Q: What does PET-OMAD-S+D3(BJ) (machine-learned potential) give for an isolated sheet of WMoSe4 (C2/m, no. 12) (2 monolayers)?
A: The energy of cleavage is 0.9 J/m2.

Q: What does PET-MAD-S 1.6 (machine-learned potential) give for Cs3Bi2AsF18 (P-3)?
A: The polycrystalline transverse sound velocity is 1.192 km/s and the Debye temperature Θ_D from the average sound velocity is 149.9 K.

Experiment gives GaAs (F-43m) a bulk modulus of 74.66 GPa (298 K, isothermal).
Task: estimate the PBEsol result for zinc-blende GaAs (F-43m).
Answer: B_0 69 GPa

Task: estimate the revPBE result for an isolated sheet of InAlTe2 (remark: doubtful).
Answer: electron affinity χ 3.5 eV

Task: estimate the LDA result for ThSc3As4 (Pm-3m).
Answer: electronic density of states near the Fermi level (within about 0.4 eV) 0.320 states/eV per atom

Task: estimate the PBE+D3 result for a neutral selenium vacancy (VSe) (site 2 of 4) in InGa3Se4 (P3m1, no. 156) (vs. pure elements, 32 atoms/cell) (remark: doubtful: it includes the strain energy of another functional's geometry).
Answer: defect formation enthalpy ΔH_f 3.1 eV

Task: estimate the PBE result for phosphorus substituting for nitrogen (PN) in rock-salt ZrN (with 25% phosphorus).
Answer: cell parameter a 4.800 Å, doped-site bond distance d_avg, averaged over the 6 nearest neighbours 2.400 Å and per-atom volume change ΔV/V_0 14.06 %

Task: estimate the PBEsol result for the Cd2Al5(100) surface (I4/mmm, no. 139) (film 4.4 angstroms in thickness) (remark: doubtful).
Answer: electronic density of states near the Fermi level (within about 0.2 eV) 0.477 states/eV per atom

Task: estimate the LDA result for a neutral sulfur antisite on the antimony site (SSb) in NiSbS (P213, no. 198) (24-atom supercell).
Answer: electronic density of states near the Fermi level (within about 0.4 eV) 0.518 states/eV per atom

Task: estimate the PBEsol result for zirconium substituting for titanium (ZrTi) (3-fold site) in Ti3C2Ge MAX phase (with 5.56% zirconium).
Answer: electronic density of states near the Fermi level (within about 0.4 eV) 0.301 states/eV per atom

Task: estimate the LDA result for a sheet of YBr3 (C2/m) (2 layers).
Answer: electron affinity χ 3.9 eV

Task: estimate the MS2 result for W substituting for V in VTaC2 (P4/mmm) (25% W).
Answer: electronic density of states near the Fermi level (within about 0.4 eV) 0.470 states/eV per atom

Q: What does PBEsol give for Ag6AsPS6 (R3, no. 146)?
A: The mean atomic volume is 20 Å³/atom.

Task: estimate the r2SCAN result for Rb4B4Se9S3 (P1).
Answer: orientationally averaged effective hole mass (harmonic average) 1.242 m₀ and mixing energy relative to RbBSe3 and RbBS3 in the P21/c structure 1.478 meV atom⁻¹

Q: What does PBEsol give for Hf3AlC (Cmcm, no. 63)?
A: The electronic density of states near the Fermi level (within about 0.4 eV) is 0.560 states/eV per atom, the G_Hill is 103.7 GPa, the Hill-averaged Young's modulus is 252.7 GPa, the highest zone-center phonon frequency of the computed cell is 599.9 cm⁻¹, the Hill-averaged Poisson ratio is 0.218 and the longitudinal sound speed in the polycrystalline material is 5.057 km/s.

Task: estimate the HSE06@PBE result for HfSnGe2Si2N8 (P1).
Answer: computed bandgap 2.8 eV

Q: What does r2SCAN give for the RuCuAl4(101) surface (P4/mmm, no. 123) (film 10.0 angstroms in thickness)?
A: The work function φ is 4.3 eV.

When SnO2 (rutile, P42/mnm) is measured, the electron affinity is 4.5 eV (approximate, from conduction band minimum versus vacuum).
Task: estimate the LDA result for the SnO2(0001) surface (P3121, no. 152) (film 10.4 angstroms in thickness).
Answer: electron affinity χ 5.8 eV

Task: estimate the PBE result for lead substituting for gallium (PbGa) in a sheet of GaS (on 1 of 18 sublattice sites).
Answer: maximum local spin moment 0.136 μ_B

Task: estimate the PBEsol result for the fluorite-type AuGa2(111) surface (film 14.1 angstroms in thickness).
Answer: surface energy γ 0.8 J/m2

Task: estimate the AM05 result for carbon substituting for nitrogen (CN) (next to 3 In and 3 Sc) in Sc3InN4 (R-3m, no. 166) (on 1 of 16 sublattice sites).
Answer: computed max. energy gap near E_F 0.423 eV and computed energy of the lowest unoccupied state relative to the highest occupied state 0.000 eV

Task: estimate the MACE-MPA-0+D3(BJ) (machine-learned potential) result for LaY3Al4O12 (Im-3m, no. 229) (remark: doubtful: the cell and its end members may not have kept one structure).
Answer: mixing energy relative to LaAlO3 and YAlO3 in the Pm-3m structure 2.770 meV atom⁻¹

Q: What does PBE+D3(BJ) give for Bi2SbAsS4I4 (Pm, no. 6) (remark: doubtful: the cell and its end members may not have kept one structure)?
A: The mixing energy relative to BiSbS2I2 and BiAsS2I2 in the Pmc21 structure is 0.703 meV atom⁻¹.

Q: What does LDA give for a neutral selenium vacancy (VSe) (site 4 of 4) in WMo3Se8 (P-6m2, no. 187) (vs. pure elements, 48 atoms/cell) (remark: doubtful: it includes the strain energy of another functional's geometry)?
A: The defect formation enthalpy ΔH_f is 3.3 eV.